Computed values

r2SCAN+rVV10 predicts that monoclinic (P21/c) ZrO2 with Y on 6.25% of the cation sites and compensating vacancies on 1.56% of the O sites (clamped to the polar phase's (001) plane at +1% biaxial strain, in its own lowest orientation, one quasi-random Zr30Y2O63 cell) has an average transverse effective charge Z*T of Y of 3.93 e, an average transverse effective charge Z*T of Zr of 5.25 e and an average transverse effective charge Z*T of O of -2.63 e. r2SCAN+rVV10 gives polar orthorhombic (Pca21) ZrO2 with Y on 3.12% of the cation sites, Sc on 3.12% of the cation sites and compensating vacancies on 1.56% of the O sites (stress-free, one quasi-random Zr30YScO63 cell) an average transverse effective charge Z*T of Y of 4.01 e, an average transverse effective charge Z*T of Zr of 5.34 e, an average transverse effective charge Z*T of Sc of 3.84 e and an average transverse effective charge Z*T of O of -2.67 e. r2SCAN+rVV10 predicts that polar orthorhombic (Pca21) HfO2 with Y on 12.5% of the cation sites and compensating vacancies on 3.12% of the O sites, with the dopants clustered on neighbouring sites (stress-free, Hf28Y4O62 cell) has an average transverse effective charge Z*T of Y of 3.93 e, an average transverse effective charge Z*T of Hf of 5.14 e and an average transverse effective charge Z*T of O of -2.58 e. r2SCAN+rVV10 gives Y/Ta co-doped tetragonal HfO2 (P42/nmc) with 3.12% Y and 3.12% Ta on the cation sites (unstressed, disorder represented by a single Hf30YTaO64 quasirandom cell) (remark: the cell is held, and may deform if free) an average transverse effective charge Z*T of Y of 3.98 e, an average transverse effective charge Z*T of Hf of 5.27 e, an average transverse effective charge Z*T of Ta of 6.07 e and an average transverse effective charge Z*T of O of -2.63 e.